rearranged form of bare β-Ga2O3(010), then modified (O replaced by 2 Cl: 0.7 per nm²), recoil ejection of Cl from the surface, 1.37 nm² slab at 0 K, outermost Cl with 2 bonds to substrate Ga, launched at 5.854 eV along the outward normal, single run by r2SCAN molecular dynamics => magnetic moment from the spin density inside the Cl's atomic spheres at a simulation time of 9.45 fs 0.00 μ_B, magnetic moment from the spin density inside the Cl's atomic spheres at a simulation time of 20.18 fs 0.00 μ_B, magnetic moment from the spin density inside the Cl's atomic spheres at a simulation time of 32.43 fs 0.00 μ_B, magnetic moment from the spin density inside the Cl's atomic spheres at a simulation time of 44.01 fs 0.00 μ_B, magnetic moment from the spin density inside the Cl's atomic spheres at a simulation time of 59.67 fs 0.00 μ_B, magnetic moment from the spin density inside the Cl's atomic spheres at a simulation time of 77.21 fs 0.00 μ_B